Simulation summary

Crystal; Space group; Theory; Remark; Result
Ti2Ca3O7(0 0 1) surface; Cmcm; r2SCAN; may be polar; surface energy γ 3.2 J m-2
Mg2C3; Pnnm; HSE06; -; theoretical minimum direct band gap 3.52 eV